DFT (r2SCAN) predicts that Hf$_{2}$MnIr in #225 has a ρ of 15.22 g/cm³, a cohesive energy of the solid of 6.38 eV per atom and a N(E$_{F}$) of 0.14 per eV per atom.

r2SCAN+rVV10 predicts that icosahedral boron arsenide (B$_{6}$As) has a ρ of 3.61 g/cm³, an energy above the lowest-energy combination of other phases of -178 meV atom⁻¹ and a cohesive energy of the solid of 6.05 eV per atom. Experimentally, it has a density of 3.58 g/cm³ (rhombohedral).

r2SCAN+U predicts that Gd2MoO6 in I41/acd has a ρ of 7.00 g/cm³ and an energy above the lowest-energy combination of other phases of 11 meV atom⁻¹.

DFT (r2SCAN) predicts that Nb$_{3}$GaC$_{2}$ in #194 has a ρ of 7.73 g/cm³, an energy above the lowest-energy combination of other phases of -11 meV atom⁻¹, a cohesive energy of the solid of 6.87 eV per atom and a N(E$_{F}$) of 0.26 per eV per atom.

r2SCAN+rVV10 gives LaCu2Sb2 in P4/nmm a ρ of 7.82 g/cm³, an energy above the lowest-energy combination of other phases of 92 meV atom⁻¹, a cohesive energy of the solid of 4.20 eV per atom and a N(E$_{F}$) of 0.27 per eV per atom.

r2SCAN+U gives K$_{2}$MoF$_{6}$ in #164 a ρ of 3.53 g/cm³ and an energy above the lowest-energy combination of other phases of -32 meV atom⁻¹.

DFT (r2SCAN) gives Cu$_{2}$SiSeS$_{2}$ in #44 a ρ of 4.45 g/cm³, an energy above the lowest-energy combination of other phases of 5 meV atom⁻¹ and a cohesive energy of the solid of 3.97 eV per atom.

DFT (r2SCAN) predicts that LiB$_{6}$C in #38 has a ρ of 2.34 g/cm³, an energy above the lowest-energy combination of other phases of -35 meV atom⁻¹ and a cohesive energy of the solid of 6.07 eV per atom.

DFT (r2SCAN) gives Ba$_{2}$In$_{7}$Ge in #99 a ρ of 6.47 g/cm³, an energy above the lowest-energy combination of other phases of 18 meV atom⁻¹, a cohesive energy of the solid of 2.95 eV per atom and a N(E$_{F}$) of 0.26 per eV per atom.

DFT (PBEsol) predicts that TiSnO$_{4}$ in #35 has a ρ of 5.64 g/cm³ and an energy above the lowest-energy combination of other phases of 28 meV atom⁻¹.

r2SCAN+rVV10 gives In$_{2}$TeS$_{4}$ in #87 a ρ of 4.51 g/cm³, an energy above the lowest-energy combination of other phases of 48 meV atom⁻¹ and a cohesive energy of the solid of 3.38 eV per atom.

DFT (r2SCAN) gives Mg$_{4}$Ga$_{2}$N in #141 a ρ of 3.69 g/cm³, an energy above the lowest-energy combination of other phases of -2 meV atom⁻¹, a cohesive energy of the solid of 2.91 eV per atom and a N(E$_{F}$) of 0.11 per eV per atom.

r2SCAN+U predicts that PbCrO(BO$_{3}$) in #62 has a ρ of 6.49 g/cm³ and an energy above the lowest-energy combination of other phases of -28 meV atom⁻¹.

DFT (r2SCAN) gives Ca2Ni3O8 in C2/m a ρ of 4.44 g/cm³, an energy above the lowest-energy combination of other phases of -2 meV atom⁻¹ and a cohesive energy of the solid of 4.84 eV per atom.

DFT (r2SCAN) predicts that Nd$_{2}$MgNi$_{2}$ in #127 has a ρ of 6.59 g/cm³, an energy above the lowest-energy combination of other phases of 13 meV atom⁻¹ and a N(E$_{F}$) of 0.69 per eV per atom.

DFT (r2SCAN) gives mu-Nb6Fe7 in R-3m a ρ of 8.37 g/cm³, an energy above the lowest-energy combination of other phases of -6 meV atom⁻¹, a cohesive energy of the solid of 5.51 eV per atom and a N(E$_{F}$) of 0.80 per eV per atom.

r2SCAN+rVV10 gives AgIn$_{3}$Sb$_{2}$Te$_{2}$ in #115 a ρ of 5.78 g/cm³, an energy above the lowest-energy combination of other phases of 12 meV atom⁻¹ and a cohesive energy of the solid of 2.95 eV per atom.

DFT (r2SCAN) predicts that Cs$_{3}$AuSi$_{4}$ in #59 has a ρ of 4.14 g/cm³, an energy above the lowest-energy combination of other phases of -33 meV atom⁻¹ and a cohesive energy of the solid of 3.25 eV per atom.

r2SCAN+U predicts that WO(PO4) in Pna21 has a ρ of 4.99 g/cm³ and an energy above the lowest-energy combination of other phases of 6 meV atom⁻¹.

r2SCAN+rVV10 gives Ba$_{3}$IrN$_{3}$ in #176 a ρ of 6.84 g/cm³, an energy above the lowest-energy combination of other phases of 44 meV atom⁻¹, a cohesive energy of the solid of 4.76 eV per atom and a N(E$_{F}$) of 0.30 per eV per atom.

DFT (r2SCAN) predicts that Mg$_{2}$Ge$_{2}$SbP$_{3}$ in #5 has a ρ of 3.52 g/cm³, an energy above the lowest-energy combination of other phases of 74 meV atom⁻¹ and a cohesive energy of the solid of 3.29 eV per atom.

DFT (r2SCAN) predicts that Ag$_{2}$MgSiSe$_{4}$ in #7 has a ρ of 4.82 g/cm³, an energy above the lowest-energy combination of other phases of 14 meV atom⁻¹ and a cohesive energy of the solid of 3.41 eV per atom.

DFT (r2SCAN) predicts that Sc$_{2}$RuGe$_{2}$ in #127 has a ρ of 6.48 g/cm³, an energy above the lowest-energy combination of other phases of 20 meV atom⁻¹, a cohesive energy of the solid of 5.26 eV per atom and a N(E$_{F}$) of 0.42 per eV per atom.

r2SCAN+U gives K$_{2}$Ni$_{3}$Ge$_{5}$O$_{14}$ in #2 a ρ of 4.55 g/cm³ and an energy above the lowest-energy combination of other phases of 37 meV atom⁻¹.